First-principles data

Compound	Symmetry	System	Method	Remark	Result
BaSrHfZrO6	P4mm	1 + 1 superlattice	SevenNet-l3i5 (machine-learned potential)	-	volume per atom 14.8 Å³/atom
Al₃PAsSb	Cm	-	DFT-PBEsol	-	a-axis lattice constant 13.52 Å; unit cell dimension b 4.077 Å; lattice parameter c 5.764 Å; mass density 3.565 g/cm³; mean distance to the closest neighbouring atom 2.437 Å; β (conventional cell) 115.2 deg
SbBiSeTe₂	-	2D form, parallel bilayer, Te-on-Te stacking	r2SCAN+rVV10	doubtful	CBM depth below vacuum 4.38 eV
Ti₂Cr₂CN₃	Cmmm	SL with (m, n) = (1, 1)	DFT-PBEsol	-	average DOS within approximately ±0.4 eV of the Fermi level 0.590 states/eV per atom; spin polarization near E_F 22.46 %; maximum local spin moment 1.485 Bohr magnetons